Computed values

Sr₃BiMn₂Ti₂O₁₂ in No. 9 / hybrid DFT (HSE06) / theoretical band gap 0.00 eV
Cu₂HfO₃ (copper hafnium oxide) in No. 129 / DFT (r2SCAN) / theoretical band gap 0.52 eV
NiMn₂O₆ (nickel manganese oxide) in No. 162 / r2SCAN+U+rVV10 / bulk modulus 77 GPa
hexagonal Laves phase ScFe₂ in No. 194 / DFT (r2SCAN) / formation energy -0.15 eV/atom
Rb₁₃Fe₁₇O₃₂ (rubidium iron oxide) in No. 82 / hybrid DFT (HSE06) / theoretical band gap 2.78 eV
LaFe₃Si₂ (lanthanum iron silicide) in No. 194 / the learned potential PET-OMATPES, at its own relaxed structure and not DFT's / volume in a learned potential, at its own relaxed structure 16.39 Å³ per atom / formation energy in a learned potential, at its own relaxed structures -0.428 eV per atom / energy above rivals in a learned potential, at its own relaxed structures -5 meV per atom
intermetallic VMo(110) surface in No. 74 / DFT (r2SCAN) / surface energy 3.15 J/m2
LiScSi (lithium scandium silicide) in No. 216 / DFT (r2SCAN) / volume 20.6 Å³/atom
tetragonal spinel CoV₂O₄ / r2SCAN+U / formation energy -2.21 eV/atom
Ca₆TcO₈ (calcium technetium oxide) in No. 225 / DFT (r2SCAN) / magnetic moment 0.00 μB/atom
Sb₂SiSe₇ in No. 4 / r2SCAN+rVV10 / magnetic moment 0.00 μB/atom
HfSiF₈ in No. 29 / r2SCAN+rVV10 / magnetic moment 0.00 μB/atom
NbCrP₃ (niobium chromium phosphide) in No. 12 / r2SCAN+rVV10 / formation energy -0.64 eV/atom
Nb2V3Sb4 in C2/m / DFT (r2SCAN) / largest atomic moment 1.34 μB / magnetisation 0.00 T / size of the spin polarisation at Fermi level 0.00 %
intermetallic PdBe(211) surface in No. 198 / DFT (r2SCAN) / surface energy 1.76 J/m2
Sn₂SiO₄ in No. 13 / r2SCAN+rVV10 / magnetic moment 0.00 μB/atom